| crystal | space group | system | functional | remark | result |
|---|---|---|---|---|---|
| ZrTiSi$_{2}$ (zirconium titanium silicide) | Pmmm | at a pressure of 8 GPa | optB88-vdW | - | density of states N(E) averaged over approximately E$_{F}$ ± 0.2 eV 0.481 states/eV per atom; ⟨v$_{F}$⟩ 4.838 10⁵ m/s |
| Zr$_{3}$InN$_{4}$ (zirconium indium nitride) | Pm-3m | - | DFT-LDA | - | density of states N(E) averaged over approximately E$_{F}$ ± 0.2 eV 0.301 states/eV per atom |
| WRuN2 | P3m1 | at 10 GPa | DFT (PBEsol) | - | density of states N(E) averaged over approximately E$_{F}$ ± 0.2 eV 0.616 states/eV per atom |
| TaNbN (tantalum niobium nitride) | P3m1 | - | DFT (PBEsol) | - | density of states N(E) averaged over approximately E$_{F}$ ± 0.2 eV 0.380 states/eV per atom; ⟨v$_{F}$⟩ 6.367 10⁵ m/s |
| Nb-Mo compound NbMo | Cmmm | biaxially strained by +3% in the (100) plane, cell otherwise fixed | TPSS | - | density of states N(E) averaged over approximately E$_{F}$ ± 0.2 eV 0.741 states/eV per atom; ⟨v$_{F}$⟩ 6.594 10⁵ m/s |
| Ta$_{2}$WMoC$_{4}$ (tantalum tungsten molybdenum carbide) | Amm2 | +1.5% (010) biaxial strain | DFT (PBEsol) | - | density of states N(E) averaged over approximately E$_{F}$ ± 0.2 eV 0.619 states/eV per atom; strain energy E$_{s}$ 11.01 meV/atom; mean in-plane stress σ$_{∥}$ (positive = tensile) 10.58 GPa |
| CoSnS$_{3}$ (cobalt tin sulfide) | R3c | ferromagnetic (0001) sheets with alternating magnetization | DFT-LDA | - | density of states N(E) averaged over approximately E$_{F}$ ± 0.2 eV 0.536 states/eV per atom; largest on-site spin moment 0.000 μ_B |
| TaNbAsP | Imm2 | -1.6% biaxial strain in the (100) plane | DFT (PBEsol) | doubtful: the k-mesh, or the interpolation on it, may be too coarse | density of states N(E) averaged over approximately E$_{F}$ ± 0.2 eV 0.142 states/eV per atom |
| ZrTa$_{2}$NbN$_{4}$ (zirconium tantalum niobium nitride) | P2/m | - | DFT-LDA | - | density of states N(E) averaged over approximately E$_{F}$ ± 0.2 eV 0.389 states/eV per atom |
| Sb$_{2}$RuCoO$_{6}$ | P4mm | - | rev-vdW-DF2 | - | density of states N(E) averaged over approximately E$_{F}$ ± 0.2 eV 0.603 states/eV per atom; spin polarization P close to the Fermi level -39.47 %; largest on-site spin moment 2.538 μ_B |
| WGeSi | I4mm | - | RPBE | - | density of states N(E) averaged over approximately E$_{F}$ ± 0.2 eV 0.187 states/eV per atom |
| HfTaNb$_{2}$C$_{4}$ (hafnium tantalum niobium carbide) | P-6m2 | -0.75% axial strain in the [0001] direction | DFT (PBEsol) | - | density of states N(E) averaged over approximately E$_{F}$ ± 0.2 eV 0.315 states/eV per atom |
| TaV$_{2}$NbSi$_{4}$ (tantalum vanadium niobium silicide) | Pmmm | at a pressure of 4 GPa | rSCAN | - | density of states N(E) averaged over approximately E$_{F}$ ± 0.2 eV 0.589 states/eV per atom |
| SrFePb$_{2}$S$_{6}$ (strontium iron lead sulfide) | I-42m | - | DFT (PBEsol) | doubtful | density of states N(E) averaged over approximately E$_{F}$ ± 0.2 eV 0.569 states/eV per atom; spin polarization P close to the Fermi level -71.14 %; largest on-site spin moment 3.085 μ_B |
| Nb$_{6}$AlSb (niobium aluminum antimonide) | Pm-3 | +0.5% axial strain in the [111] direction | DFT (PBE) | - | density of states N(E) averaged over approximately E$_{F}$ ± 0.2 eV 1.386 states/eV per atom; strain energy E$_{s}$ 0.092 meV/atom; tension-positive uniaxial stress 0.501 GPa |
| NbNBr | Pmn2$_{1}$ | in the NbNCl lattice | DFT-LDA | - | density of states N(E) averaged over approximately E$_{F}$ ± 0.2 eV 0.418 states/eV per atom |